{"compound": "L12 TaRh3", "space_group": "Pm-3m, No. 221", "method": "PBEsol", "lowest optical phonon at the zone centre (negative if imaginary) [cm⁻¹]": 131.8}
{"compound": "MoSi2-type Ti2Pd", "method": "BEEF-vdW", "density of states within about 0.2 eV of the Fermi level [states/eV per atom]": 0.695, "mean Fermi velocity [10⁵ m/s]": 3.838}
{"compound": "Ga5AlN6", "space_group": "Cmmm, No. 65", "system": "biaxially strained by +2% in the (001) plane", "method": "r²SCAN", "computed band gap [eV]": 1.1}
{"compound": "NbVB2", "space_group": "Pmc2_1, No. 26", "method": "r²SCAN", "volume [Å³ per atom]": 10}
{"compound": "GaAlBP3", "space_group": "P3m1", "method": "rSCAN", "energy of formation [eV per atom]": -0.3}
{"compound": "BaPbGa2Al2Se8", "space_group": "P422, No. 89", "method": "optB88-vdW", "volume [Å³ per atom]": 29}
{"compound": "Au2CrO2", "space_group": "P-3m1, No. 164", "system": "biaxially strained by -0.5% in the (0001) plane", "method": "AM05", "spin polarisation near the Fermi level [%]": 86.44, "largest spin moment on one atom [μB]": 2.172}
{"compound": "PdF3", "space_group": "R-3c, No. 167", "method": "HSE06", "computed band gap [eV]": 0.0}